DFT results

PtF$_{3}$ (R$\bar{3}$c, no. 167) / DFT (r2SCAN) / V/N: 13.7 Å3/atom